ScLu2Li3Se6 in P-31m by MACE-MPA-0 (machine-learned potential) => V/N 22 Å3/atom
Hf3Sr2O8 in C2/m by HSE06 => calculated band gap 6.0 eV
NaCO3 in R-3c by LDA => V/N 12 Å3/atom
SnCaNa2STe3 in Cm, (100)-plane biaxial strain: +1% by PBEsol (remark: doubtful) => static dielectric constant ε_0 8
K3RbO2 in P-4m2 by PET-OMAD-S (machine-learned potential) => frequency of the lowest Γ-point optical mode (negative values denote imaginary frequencies) 38.39 cm-1
VN in P-62m by HSE06 => frequency of the lowest Γ-point optical mode (negative values denote imaginary frequencies) 252.4 cm-1
AgPd6Pt in Fm-3m by HSE06 => calculated band gap 0.0 eV
Sn2VNb5 in P-4m2 by PET-OMAD-S (machine-learned potential) (remark: doubtful: the cell is unstable against strain in DFT) => C44 42.24 GPa, Voigt-Reuss-Hill Poisson ratio ν_VRH 0.360, polycrystalline P-wave velocity 4.954 km s⁻¹, polycrystalline shear wave velocity 2.315 km s⁻¹, Debye characteristic temperature from elastic data 297.9 K